AlB2-type ZrB2 by HSE12+SOC (remark: without LO-TO splitting) => highest zone-center phonon 809 cm-1
Pb5SnTe6 in C2/m, No. 12, +1.5% equibiaxial strain in (100) by DFT (PBEsol) => volume 33.5 Å³/atom
NaGdSe2 in R-3m, -2.4% biaxial strain in the (0001) plane by HSE06 hybrid DFT => volume 25.5 Å³/atom
Ge2SnS2Te in P3m1, No. 156 by DFT (PBEsol) => lattice constant a 3.991 Å, lattice constant c 10.00 Å, density 5.485 g/cm³, mean distance to the nearest neighbour 2.721 Å
ordered ZnS0.5Te0.5 in I-42d, No. 122 by DFT (PBEsol) => calculated smallest direct gap 1.448 eV
zircon-type LuPO4 in I41/amd, No. 141, uniaxial strain ∥ [001]: -1.5% by r2SCAN+D4 => energy relative to the unstrained cell 2.795 meV/atom, uniaxial stress, positive in tension -5.305 GPa
YNbO4 in P2/c, No. 13, under 7.5 GPa by DFT (PBEsol) (remark: without LO-TO splitting) => highest zone-center phonon 812 cm-1 [expt.: YNbO4 (M fergusonite (monoclinic), C2/c) at ambient pressure: highest zone-centre phonon = 832 cm⁻¹ (Raman-active modes only, Raman spectroscopy)]
Pb3Zn2Se2Te3 in Cm, No. 8 by TASK => electron effective mass 0.27 m_e
Y4ZnAl in P4/mmm by r2SCAN meta-GGA => density 4.609 g/cm³, mean distance to the nearest neighbour 3.101 Å, lattice constant a 3.562 Å, lattice constant c 12.72 Å, mean distance from the Y site to its first shell of neighbours 3.378 Å
Pt2Mo-type VNi2 in Immm, No. 71, +0.8% equibiaxial strain in (010) by MACE-MPA-0 (machine-learned potential) => lowest optical phonon at the zone centre (negative if imaginary) 146.4 cm⁻¹
Ca2Pd3Si in R-3m, No. 166 by DFT (PBEsol) => volume 17.7 Å³/atom
Na3AuO in Pm-3m, +3% biaxial strain in the (001) plane by MACE-MPA-0 (machine-learned potential) => volume 21.3 Å³/atom
Pt3AuZn2 in P4/mmm, No. 123 by r2SCAN meta-GGA => calculated band gap 0.00 eV
Xe in P63/mmc, No. 194, under 3 GPa by PET-MAD-S 1.6+D3(BJ) (machine-learned potential) => volume 44.4 Å³/atom
ordered HfS0.5SeTe0.5 in P3m1, No. 156, under uniaxial strain of +1.5% in the [11-20] direction, other dimensions fixed by rVV10 => density of states within about 0.2 eV of the Fermi level 0.227 states/eV per atom, energy relative to the unstrained cell 1.614 meV/atom, uniaxial stress, positive in tension 1.392 GPa
La3MoO6 in R-3, No. 148 by HISS (remark: not the ground state) => volume 16.3 Å³/atom
MgHg5Se4Te2 in P3m1, No. 156, -1% equibiaxial strain in (0001) by r2SCAN meta-GGA => lowest optical phonon at the zone centre (negative if imaginary) 13.98 cm⁻¹
WInO4 in P21/c by DFT (PBEsol) => elastic Debye temperature 444.9 K
Ba2SrCdS4 in P2/m by r2SCAN meta-GGA => hole mass (harmonic mean over directions) 0.649 m_e
Sc2CuAgSn2S6 in Cm, No. 8, uniaxial strain ∥ [100]: +2% by PET-OMAD-S (machine-learned potential) => volume 20.6 Å³/atom
Ti6Al3CN2 in C2/m, No. 12 by PET-OMAD-S (machine-learned potential) => lowest optical phonon at the zone centre (negative if imaginary) 173.1 cm⁻¹
SrOBr in C2/m, No. 12, using the CaOBr cell parameters by MACE-MPA-0+D3(BJ) (machine-learned potential) (remark: without LO-TO splitting) => highest zone-center phonon 977 cm-1
SrNiF6 in R-3m, No. 166, under 16 GPa by M11 => calculated smallest direct gap 9.646 eV
In3NAs2 in P3m1, No. 156, +2% biaxial strain parallel to (10-10), zero out-of-plane strain by HSE06 hybrid DFT => calculated band gap 0.00 eV